Computed values

- amorphous La70Al15Zr10Hf5 oxide: r²SCAN (remark: a learned potential made the glass) static dielectric constant 23.5
- amorphous As$_{0.26}$Se$_{0.43}$S$_{0.31}$: r2SCAN with HSE06's shift (remark: a learned potential made the glass) refractive index at 1550 nm 2.582
- amorphous La47Zr30Hf15Si8 oxide: r²SCAN (remark: a learned potential made the glass) static dielectric constant 23.2
- amorphous Al61Mg31Si8 oxide: r²SCAN (remark: a learned potential made the glass) static dielectric constant 10.0